First-principles data

When O5Sr4Zn [Pca21] is calculated with r²SCAN, the ρ_calc is 5.10 g/cc, the energy above the convex hull of competing phases is 22 meV/atom and the cohesive energy is 4.98 eV atom⁻¹.
When Sc2VTe5 [C2/m] is calculated with HSE06+D3, the net magnetic moment μ is 0.00 μ_B/atom.
We ran r²SCAN on Ba7Ir5Ni5O30Rb3 [R3m] and found that its bulk modulus B0 is 97 GPa.
When CuLa2O6Ti [P21/c] is calculated with HSE06, the calculated Eg^dir is 3.33 eV, the ρ_calc is 6.56 g/cc and the energy above the convex hull of competing phases is 37 meV/atom.
We ran PBEsol+DMFT at 600 K with a fixed double counting, paramagnetic on TiTa4Se2S6 [P63/mmc] (double counting: fixed, bands: pbesol, kelvin: 600) and found that its charge gap of the paramagnetic DMFT solution is 0.0 eV, its DMFT mass renormalization is 1.90, its electronic specific heat coefficient γ per formula unit from dynamical mean-field theory is 18.6 mJ/(mol K²), its largest PM-state long-lived site magnetic moment along one axis calculated with DMFT is 0.72 μB and its maximum instantaneous local moment along a single axis (DMFT) is 1.58 μB.
When CaNaO6OsSi [P21] is calculated with HSE06, the net magnetic moment μ is 0.00 μ_B/atom.
As measured, NiCl2 (R-3m) has a bulk modulus of 25.3 GPa. We ran r²SCAN+U+rVV10 on CdCl2-type NiCl2 [R-3m] and found that its bulk modulus B0 is 31 GPa.
When Hf3MoAs6 [Pmc21] is calculated with r²SCAN+rVV10, the volume per atom is 18.4 A^3/atom.